Calculated properties

appearance of H⁺ from gaseous SbH2(NiPr2) under electron impact (co-products: SbH(NiPr2) + 2 e⁻) by B2GP-PLYP-D3(BJ)//ωB97X-D3(BJ) (remark: not checked against measurements) => thermochemical threshold energy at 0 K 16.07 eV
the gas-phase dissociative ionization e⁻ + TeH(NiPr2) → Te(NiPr2)⁺ + H + 2 e⁻ by ωB97M-V//ωB97X-D3(BJ) (remark: not checked against measurements; a ground state's spin is unsure; spin-contaminated) => thermochemical threshold energy at 0 K 9.61 eV
gas-phase ion-pair formation e⁻ + MoO2(NEtMe) → MoO2⁻ + NEtMe⁺ (rearranged) + e⁻ by CCSD(T)//ωB97X-D3(BJ) (remark: not checked against measurements; some of this molecule's thresholds have a large triples correction) => thermochemical threshold energy at 0 K 7.21 eV
the gas-phase dissociative ionization e⁻ + TiCl3(NMe2) → TiCl3 + NMe2⁺ (rearranged) + 2 e⁻ by r2SCAN-D4//ωB97X-D3(BJ) (remark: not checked against measurements) => thermochemical threshold energy at 0 K 9.17 eV
gas-phase dissociative electron attachment e⁻ + CoF(iPr-amd) → Co(iPr-amd) + F⁻, iPr-amd: N,N'-diisopropylacetamidinato by ωB97M-V//ωB97X-D3(BJ) (remark: not checked against measurements) => thermochemical threshold energy at 0 K 2.29 eV
gas-phase dissociative ionization e⁻ + Hf(OMe)3(SMe) → Hf(OMe)3 + SMe⁺ (rearranged) + 2 e⁻ by PBE0-D3(BJ)//ωB97X-D3(BJ) (remark: not checked against measurements) => thermochemical threshold energy at 0 K 11.79 eV
gas-phase dissociative electron attachment e⁻ + YH(OiPr)2 → YH(OiPr)⁻ + OiPr by ωB97M-V//ωB97X-D3(BJ) (remark: not checked against measurements) => thermochemical threshold energy at 0 K 4.25 eV
the gas-phase dissociative ionization e⁻ + P(NH2)(NHtBu)2 → P(NHtBu)2⁺ + NH2 + 2 e⁻ by ωB97M-V//ωB97X-D3(BJ) (remark: not checked against measurements) => thermochemical threshold energy at 0 K 8.57 eV